Simulation summary

formula & space group & theory & result \\
\hline
WNbO$_5$ & No. 15 & r²SCAN+U & E(VB) − E(VB−1) in the spin channel of the valence-band maximum 0.06 eV \\
Ac$_2$CeK$_3$Se$_6$ & No. 12 & r²SCAN+rVV10 & E(VB) − E(VB−1) in the spin channel of the valence-band maximum 1.55 eV; energy distance to the opposite-spin VBM 1.52 eV \\
Mg2VO3 & P-3m1 & r²SCAN+U & E(VB) − E(VB−1) in the spin channel of the valence-band maximum 0.00 eV \\
FrNiInF6 & Imma & r²SCAN+U & E(VB) − E(VB−1) in the spin channel of the valence-band maximum 0.06 eV \\
V$_3$P$_2$O$_8$ & No. 14 & r²SCAN+U & E(VB) − E(VB−1) in the spin channel of the valence-band maximum 0.00 eV \\
CoPbBr$_4$ & No. 63 & r²SCAN+U+rVV10 & E(VB) − E(VB−1) in the spin channel of the valence-band maximum 0.00 eV \\
CsRuS$_2$O$_8$ & No. 12 & r2SCAN meta-GGA & E(VB) − E(VB−1) in the spin channel of the valence-band maximum 0.31 eV \\
CaIrB$_2$O$_6$ & No. 148 & r2SCAN meta-GGA & E(VB) − E(VB−1) in the spin channel of the valence-band maximum 0.01 eV \\